Sr2InGe3 in Pnma, (211) slab by DFT (r2SCAN) → E_surf 0.70 J m⁻²
Sc3Fe8Al in R3m, (02-21) slab by DFT (r2SCAN) → E_surf 2.16 J m⁻²
Hf2C in P-3m1, (01-11) surface by DFT (r2SCAN) → E_surf 2.03 J m⁻²
CaNi3Al2 in P6/mmm, (11-21) slab, without spin polarization by r²SCAN+rVV10 → E_surf 1.82 J m⁻²
GeTe3 in Pmm2, (120) slab by r²SCAN+rVV10 → E_surf 0.30 J m⁻²
TlO(OH) in Pmn21, (120) slab by DFT (r2SCAN) → E_surf 0.68 J m⁻²
TaV3C2 in Imma, (031) surface by DFT (r2SCAN) → E_surf 2.92 J m⁻²
Cd2SnSe4 in I-4, (101) slab by r²SCAN+rVV10 (remark: may be polar) → E_surf 0.69 J m⁻²